Calculated properties

With PBEsol, we obtain for Sr3TiNb2O10 [Cmcm] a ΔEf of -3.1 eV atom⁻¹.

Calculations on PdBr2F [C2] with r2SCAN+rVV10 yield a ΔEf of -0.7 eV atom⁻¹.

Calculations on SnSb2Te [R-3m] (no spin) with r2SCAN+rVV10 yield a ΔEf of 0.0 eV atom⁻¹.

With r2SCAN+rVV10, we obtain for Na5In2S2 [Cmcm] a ΔEf of -0.9 eV atom⁻¹.

Calculations on Sr2YH7 [Immm] with rev-vdW-DF2 yield a ΔEf of -0.6 eV atom⁻¹.

Calculations on LiNbRhAl [F-43m] with r2SCAN yield a ΔEf of -0.6 eV atom⁻¹.

With r2SCAN+rVV10, we obtain for SnP2S6 [R3] a ΔEf of -0.4 eV atom⁻¹.

With r2SCAN, we obtain for Li2Pt3Al6 [P-3m1] a ΔEf of -0.9 eV atom⁻¹.

Calculations on ZrSe2 [P-3m1] (no spin) with r2SCAN yield a ΔEf of -1.5 eV atom⁻¹.

With r2SCAN+rVV10, we obtain for Li2TiAgB4 [P-6m2] a ΔEf of -0.5 eV atom⁻¹.

With r2SCAN, we obtain for TcSb2 [I4/mcm] a ΔEf of 0.1 eV atom⁻¹.

Calculations on CsBH4 [F-43m] with r2SCAN yield a ΔEf of -0.5 eV atom⁻¹. In experiments on CsBH4 (Fm-3m), the formation enthalpy is -264 kJ/mol (298 K).

Calculations on Tb2ZnSb4 [P-4m2] with r2SCAN+rVV10 yield a ΔEf of -0.8 eV atom⁻¹.

Calculations on KTaOF4 [Immm] with r2SCAN yield a ΔEf of -3.4 eV atom⁻¹.

With r2SCAN+rVV10, we obtain for K2InAlTe4 [I-42m] a ΔEf of -0.9 eV atom⁻¹.

With r2SCAN+rVV10, we obtain for Ba2IrTaO6 [Fm-3m] a ΔEf of -2.7 eV atom⁻¹.

Calculations on TlHCO2 [Cmcm] with r2SCAN yield a ΔEf of -0.9 eV atom⁻¹.

Calculations on Tb2MgPd [Fm-3m] with r2SCAN yield a ΔEf of -0.4 eV atom⁻¹.

With r2SCAN, we obtain for KHS [P4/nmm] a ΔEf of -0.9 eV atom⁻¹. When KHS (R-3m) is measured, the formation enthalpy is -63.2 kcal/mol (298 K).

Calculations on CsAlF4 [P-62m] with r2SCAN yield a ΔEf of -3.7 eV atom⁻¹.

Calculations on LiMgSCl [Pmc21] with r2SCAN yield a ΔEf of -1.8 eV atom⁻¹.

With r2SCAN, we obtain for Ba5O4(O2) [Cm] a ΔEf of -2.6 eV atom⁻¹.

With r2SCAN, we obtain for CaPa2N4 [Pnma] a ΔEf of -1.8 eV atom⁻¹.

With r2SCAN, we obtain for Rb3TeO3F3 [R3] a ΔEf of -2.1 eV atom⁻¹.

Calculations on RuAl2 [Fddd] with r2SCAN+rVV10 yield a ΔEf of -0.8 eV atom⁻¹.

Calculations on Rb3BAs2 [C2/c] with r2SCAN+rVV10 yield a ΔEf of -0.5 eV atom⁻¹.

Calculations on HfMo2O8 [I-4m2] with r2SCAN yield a ΔEf of -2.4 eV atom⁻¹.

With r2SCAN+U, we obtain for LiTl2CoF6 [P-3m1] a ΔEf of -2.3 eV atom⁻¹.

With r2SCAN+rVV10, we obtain for Cs3Na2H5 [I4/mmm] a ΔEf of -0.3 eV atom⁻¹.

Calculations on B1 SrO with r2SCAN+rVV10 yield a ΔEf of -3.0 eV atom⁻¹. Experiment gives it a formation enthalpy of -592 kJ/mol (298 K).

With PBEsol, we obtain for KPt2B2 [I4/mmm] a ΔEf of 0.0 eV atom⁻¹.

With r2SCAN+rVV10, we obtain for Ba2NbN3 [Cmc2_1] a ΔEf of -1.3 eV atom⁻¹.